First-principles data

Task: estimate the DFT-r2SCAN result for Pb2(SeO4)F2 [C2/c].
Answer: one-dimensional rms displacement of Pb atoms at 0 K 0.038 angstrom, one-dimensional rms displacement of Se atoms at 0 K 0.040 angstrom, one-dimensional rms displacement of O atoms at 0 K 0.068 angstrom and one-dimensional rms displacement of F atoms at 0 K 0.073 angstrom

Q: What does DFT-r2SCAN give for the yttrium molybdenum oxide Y6MoO12 [R-3]?
A: The one-dimensional rms displacement of Y atoms at 0 K is 0.035 angstrom, the one-dimensional rms displacement of Mo atoms at 0 K is 0.031 angstrom and the one-dimensional rms displacement of O atoms at 0 K is 0.056 angstrom.

Q: What does DFT-r2SCAN give for Ta2RuPtSn2 [I-42d]?
A: The one-dimensional rms displacement of Ta atoms at 0 K is 0.028 angstrom, the one-dimensional rms displacement of Ru atoms at 0 K is 0.031 angstrom, the one-dimensional rms displacement of Pt atoms at 0 K is 0.027 angstrom and the one-dimensional rms displacement of Sn atoms at 0 K is 0.032 angstrom.

Task: estimate the r2SCAN+U+rVV10 result for manganese(IV) fluoride (MnF4) [P2_1/c].
Answer: one-dimensional rms displacement of Mn atoms at 0 K 0.041 angstrom and one-dimensional rms displacement of F atoms at 0 K 0.064 angstrom

Q: What does DFT-r2SCAN give for Y3CuSiS7 [P63]?
A: The one-dimensional rms displacement of Y atoms at 0 K is 0.041 angstrom, the one-dimensional rms displacement of Cu atoms at 0 K is 0.048 angstrom, the one-dimensional rms displacement of Si atoms at 0 K is 0.047 angstrom and the one-dimensional rms displacement of S atoms at 0 K is 0.050 angstrom.

Task: estimate the r2SCAN+rVV10 result for ordered GeSe0.25S0.75 [P-1].
Answer: one-dimensional rms displacement of Ge atoms at 0 K 0.048 angstrom, one-dimensional rms displacement of Se atoms at 0 K 0.045 angstrom and one-dimensional rms displacement of S atoms at 0 K 0.055 angstrom

Task: estimate the DFT-r2SCAN result for the silver magnesium indium sulfide AgMg2InS4 [Cm].
Answer: one-dimensional rms displacement of Ag atoms at 0 K 0.058 angstrom, one-dimensional rms displacement of Mg atoms at 0 K 0.062 angstrom, one-dimensional rms displacement of In atoms at 0 K 0.044 angstrom and one-dimensional rms displacement of S atoms at 0 K 0.055 angstrom

Task: estimate the DFT-r2SCAN result for Ag2MnSb2S6 [C2/m].
Answer: one-dimensional rms displacement of Ag atoms at 0 K 0.048 angstrom, one-dimensional rms displacement of Mn atoms at 0 K 0.052 angstrom, one-dimensional rms displacement of Sb atoms at 0 K 0.039 angstrom and one-dimensional rms displacement of S atoms at 0 K 0.058 angstrom